formula, symmetry, theory, remark, result
In2Zn2LaCa2, "R-3m, no. 166", DFT-r2SCAN, -, C_abs/V of a small sphere in water (400–700 nm) 21 μm²/μm³; C_abs/V of a small sphere in water (700–1350 nm) 5.0 μm²/μm³
NiDyC2, "Amm2, no. 38", DFT-r2SCAN, -, reflectance trough wavelength 430 nm; R at the reflectance dip 32 %
H2BOF3·H2O, "P21/c, no. 14", r2SCAN+rVV10, -, E(VB) − E(VB−1) 0.00 eV
MoMnRa2O6, "Fm-3m, no. 225", r2SCAN+U, -, effective mass of electrons 1.60 m0
SrCu7O12, Im-3, DFT-r2SCAN, -, atomic volume 9.6 Å3/atom
RhNa2KF6, "P21/c, no. 14", DFT-r2SCAN, -, occupation n_3p per K atom 6.0; centroid of the occupied K 3p PDOS (E_VBM = 0) -12.15 eV; occupation n_4d per Rh atom 7.1; centroid of the occupied Rh 4d PDOS (E_VBM = 0) -1.75 eV; occupation n_2p per F atom 5.7; centroid of the occupied F 2p PDOS (E_VBM = 0) -4.08 eV
CrTmCl6, "C2, no. 5", r2SCAN+U+rVV10 shifted to the HSE06 gap, 4f levels left out, direct absorption onset at α = 1 μm⁻¹ 4.24 eV; calculated absorption threshold measured from the band-gap energy 0.21 eV; direct absorption onset at α = 10 μm⁻¹ 4.41 eV; α at 589 nm (direct transitions only) 0.00 per μm; η_max of an ideal 0.5 μm thick solar cell (direct transitions only) 0.0 %
Cs3LaTb2Te6, C2/m, r2SCAN+rVV10, -, hole mass along the a-axis 0.44 m0; hole mass along the b-axis 0.45 m0; hole effective mass mh* normal to the (001) plane 2.8 m0
Pt3Ti, "Pmmn, no. 59", DFT-r2SCAN, -, electronic density of states N(EF) with SO coupling 0.37 per eV per atom; cohesive energy Ec including the spin-orbit interaction 5.88 eV/atom
Al2Rh2NiMnTi2, "P-4m2, no. 115", DFT-r2SCAN, -, occupation n_3d per Ti atom 2.8; DOS-weighted average of E − EF over occupied Ti 3d states -2.44 eV; occupation n_3d per Mn atom 6.1; DOS-weighted average of E − EF over occupied Mn 3d states -1.16 eV; occupation n_3d per Ni atom 8.9; DOS-weighted average of E − EF over occupied Ni 3d states -2.30 eV
Tl4GeBr6, "P4/mnc, no. 128", r2SCAN+rVV10, -, calculated smallest direct gap including spin–orbit coupling (SOC) 2.38 eV
NpTl2GeSe4, "P2/m, no. 10", r2SCAN+rVV10, -, calculated minimum direct band gap 0.77 eV; calculated Eg (with SOC) 0.48 eV